Computed values

Task: estimate the DFT (PBEsol) result for Fe3Ge (Fm-3m) (+1.5% uniaxial strain along [111], other dimensions held).
Answer: mean nearest-neighbour (NN) spacing 2.444 Å, shortest Ge–neighbor distance in the first coordination shell 2.444 Å and maximum distance from Ge to its first-shell neighbors 2.477 Å

Q: What does hybrid DFT (HSE06) give for In3Al4As6Sb (Imm2) (on the lattice of Ga3Al4As6Sb)?
A: The mean nearest-neighbour (NN) spacing is 2.459 Å and the mean In-site bond distance (CN = 4) is 2.570 Å.

Task: estimate the DFT (PBEsol) result for MnFe2Sn (P4/mmm) (on the lattice of MnFe2Al).
Answer: mean nearest-neighbour (NN) spacing 2.428 Å and mean Sn-site bond distance (CN = 8) 2.432 Å

Q: What does DFT (PBEsol) give for K2CdSiS4 (I-42m) (on the lattice of Ag2CdSiS4)?
A: The mean nearest-neighbour (NN) spacing is 2.240 Å and the mean K-site bond distance (CN = 4) is 2.625 Å.

Task: estimate the hybrid DFT (HSE06) result for Ag4SnSiS6 (Cm) (+4.5% shear strain between [100] and [010]).
Answer: mean nearest-neighbour (NN) spacing 2.328 Å and shortest S–neighbor distance in the first coordination shell 2.087 Å

Q: What does DFT (r2SCAN) give for Au6Sn2Bi3Sb (Amm2) (+1.6% uniaxial strain along [001], other dimensions held)?
A: The mean nearest-neighbour (NN) spacing is 2.869 Å, the shortest Bi–neighbor distance in the first coordination shell is 2.864 Å and the maximum distance from Bi to its first-shell neighbors is 3.288 Å.

Q: What does DFT (r2SCAN) give for Zr2IrRu3 (R-3m) (on the lattice of Zr2IrCo3)?
A: The mean nearest-neighbour (NN) spacing is 2.596 Å and the mean Ru-site bond distance (CN = 6) is 2.463 Å.

Task: estimate the DFT (PBEsol) result for Co2Pt2Ni3 (R-3m) (-3.6% uniaxial strain along [1-100], other dimensions held).
Answer: mean nearest-neighbour (NN) spacing 2.445 Å, shortest Pt–neighbor distance in the first coordination shell 2.532 Å and maximum distance from Pt to its first-shell neighbors 2.635 Å